{"compound": "Ca2Au3Al4Si2", "space_group": "Cmmm", "method": "r2SCAN", "average DOS within approximately ±0.4 eV of the Fermi level [states/eV per atom]": 0.304}